Calculated properties

Crystal	Space group	System	Theory	Remark	Energy of the lowest unoccupied surface state below the CBM [eV]	Tensile surface stress τ averaged over in-plane directions [N/m]
NiB4O7	Cmcm	(110) surface, ending in BO over 3 O	r²SCAN+U	-	1.23	1.4
Ag2 O3 Ti1	C2/c	(110) slab, top layer a half-occupied layer of Ag, then O	r2SCAN	-	0.24	0.2
B4 O7 Sn1	Pmn2₁	(110) slab, top layer O, then Sn	r2SCAN	-	0.33	0.4
O7 P2 V1	Fdd2	(010) slab, top layer O, then P	r²SCAN+U	-	0.50	0.8
Bi2 Co1 Mn1 O6	C2/c	(111) slab, top layer O (out of Bi₂O₂), then Bi₂O (out of Bi₂O₂) and O	r²SCAN+U	-	0.18	1.2
N2 Sr2 Zn1	I4/mmm	(001) slab, top layer Sr, then N	r2SCAN	The ionisation energy lies outside the usual range, so it may be wrong	0.70	2.6
SnRuTe	P21/c	(10-1) surface, ending in Sn over Te	r2SCAN	-	0.16	0.8
B1 F5 Ni1	C2/c	(100) slab, top layer F, then NiBF₃	r²SCAN+U	-	0.63	0.2
F2 La2 Ni1 O3	Cccm	(131) slab, top layer OF, then F	r²SCAN+U	-	0.41	1.0
Ba4 In1 Nb1 O8	Cmmm	(111) slab, top layer O, then 2 Ba	r2SCAN	-	0.53	0.6
Na1 Nb1 S2	P6₃/mmc	(0001) slab, top layer a half-occupied layer of Na, then S	r2SCAN	The ionisation energy lies outside the usual range, so it may be wrong	0.78	0.3
Al1 N3 Sr3	P2₁/c	(001) slab, top layer Sr, then N	r2SCAN	-	1.54	2.4
Mg4 Ni1 O5	C2/m	(201) slab, top layer a half-occupied layer of Ni, then O	r²SCAN+U	-	1.11	1.6
K1 Mg1 P1	P4/nmm	(101) slab, top layer K, then Mg	r2SCAN	-	0.51	0.8
Ba2 F2 O2 Zn1	I4/mmm	(105) slab, top layer a half-occupied layer of O, then BaF	r2SCAN	-	0.42	-0.3
ottemannite Sn₂S₃	Pnma	(101) slab, top layer Sn, then a half-occupied layer of S and 2 S	r²SCAN+rVV10	-	0.11	0.3
C₁₅H₁₅Cl₅Cu₅N₃S₃	Cm	(010) slab, top layer H, then H, CN, C₂H₂ and Cl	r²SCAN+rVV10	-	0.43	0.2
perovskite YTiO₃	-	(001) slab, top layer 2 O, then O	r2SCAN	-	0.11	2.8
SrCu2O3	Cmmm	(111) surface, ending in O over Cu	r2SCAN	-	0.30	0.9
chalcopyrite MgSnSb₂	-	(110) slab, top layer MgSnSb₂, then MgSnSb₂	r²SCAN+rVV10	-	0.26	0.5
kyanite-type Al₂GeO₅	P1̄	(010) slab, top layer Al₂O₄, then AlGe₂O₄	r2SCAN	-	0.16	-2.4
B2 Fe2 O5	P1̄	(101̄) slab, top layer O, then Fe, B and 2 O	r²SCAN+U	-	0.18	-0.1
Al1 Ga1 Se3	Cc	(010) slab, top layer AlSe₂, then Ga₂Se₂	r²SCAN+rVV10	-	0.13	-0.1
Ba4 Mg1 N6 Si2	Fddd	(001) slab, top layer Ba, then Ba and 2 N	r2SCAN	The ionisation energy lies outside the usual range, so it may be wrong	1.57	0.6
sarabauite CaSb₁₀O₁₀S₆	-	(001) slab, top layer O, then S	r2SCAN	-	0.10	-0.2
Ba2 Sb2 Sr1	P2₁/c	(010) slab, top layer Ba, then Ba and Sr	r²SCAN+rVV10	-	0.11	0.0
SnVSbO6	P42nm	(110) surface, ending in 3 O over Sn2V2Sb2O6	r²SCAN+U	-	0.21	-0.3
O3 Sm1 Ti1	Pnma	(001) slab, top layer 2 O, then O	r²SCAN+U	4f levels left out	0.16	2.1
Cu1 Li2 O2	Immm	(101) slab, top layer a half-occupied layer of Cu, then Li	r2SCAN	-	0.52	1.3
K3Zn2F7	I4/mmm	(101) surface, ending in half a plane of F over ZnF, F and K	r2SCAN	-	0.19	0.3
Ba4WN4Cl2	P21/m	(101) surface, ending in Cl (out of BaCl) over half a plane of Ba, Ba (out of BaCl) and BaN2Cl	r²SCAN+rVV10	-	0.54	0.5
β-Cu₂P₂O₇	-	(111̄) slab, top layer O, then O	r2SCAN	-	0.70	1.9